DFT results

hexagonal AlN (P6₃mc) (WZ, uniaxial strain ⊥ (112̄0), laterally clamped) was studied in DFT (PBEsol) (remark: past the first instability in r2SCAN), where its true tensile stress at 24% strain equals 47.7 GPa, its true tensile stress at 27% strain equals 48.4 GPa, its true tensile stress at 30% strain equals 48.3 GPa, its true tensile stress at 33% strain equals 47.6 GPa and its true tensile stress at 36% strain equals 46.4 GPa.
Within RPBE, hexagonal TaN (P6̄m2) (WC-type crystal, [0001] tensile test, cell otherwise free to relax) (remark: past the first instability in r2SCAN) is found to have a true tensile stress at 32.5% strain of 104.7 GPa, a true tensile stress at 35% strain of 103.3 GPa and a true tensile stress at 37.5% strain of 100.5 GPa.
Within RPBE, cubic RuAl (Pm3̄m) (stretched along [111] with all other stress components relaxed to a constant 8 GPa hydrostatic pressure, stress and strain in excess of their hydrostatic values) (remark: past the first instability in r2SCAN) is found to have a true tensile stress at 30% strain of 24.4 GPa and a true tensile stress at 32.5% strain of 23.9 GPa.
Within r2SCAN meta-GGA, cubic NbN (Fm3̄m) (stretched along [100], otherwise unconstrained) (remark: in r2SCAN the structure is unstable, or nearly so, even before it's strained) is found to have a true tensile stress at 15% strain of 29.6 GPa.
Within RPBE, C (Fd-3m) (under a constant hydrostatic tension of 2 GPa, in tension along [100], other stresses relaxed, stress and strain counted from the hydrostatic state) is found to have a true tensile stress at 15% strain of 124.9 GPa, a true tensile stress at 17.5% strain of 139.7 GPa, a true tensile stress at 20% strain of 152.4 GPa, a true tensile stress at 22.5% strain of 163.3 GPa, a true tensile stress at 25% strain of 172.5 GPa and a true tensile stress at 27.5% strain of 179.8 GPa.
An ordered alloy formed by replacing 1 out of every 8 Ga atoms with Mg in GaAs (F4̄3m) (cell formula Ga₇MgAs₈, SG F4̄3m, charge 0, tensile axis [111], other σij = 0) was studied in RPBE, where its true tensile stress at 1% strain equals 0.80 GPa, its true tensile stress at 2.5% strain equals 1.99 GPa, its true tensile stress at 5% strain equals 3.93 GPa, its true tensile stress at 7.5% strain equals 5.74 GPa, its true tensile stress at 10% strain equals 7.24 GPa and its true tensile stress at 12.5% strain equals 8.25 GPa.
cubic InP (F4̄3m) (stretched along [210], otherwise unconstrained) was studied in DFT (PBEsol), where its true tensile stress at 1% strain equals 0.73 GPa, its true tensile stress at 2.5% strain equals 1.85 GPa, its true tensile stress at 5% strain equals 3.68 GPa, its true tensile stress at 7.5% strain equals 5.44 GPa, its true tensile stress at 10% strain equals 7.07 GPa and its true tensile stress at 12.5% strain equals 8.52 GPa.
PtAl2 (Fm-3m) (fluorite-type structure, in tension along [110], other stresses relaxed) was studied in DFT (PBEsol), where its true tensile stress at 1% strain equals 1.27 GPa, its true tensile stress at 2.5% strain equals 3.35 GPa, its true tensile stress at 5% strain equals 7.20 GPa, its true tensile stress at 7.5% strain equals 11.2 GPa, its true tensile stress at 10% strain equals 14.9 GPa and its true tensile stress at 12.5% strain equals 18.2 GPa.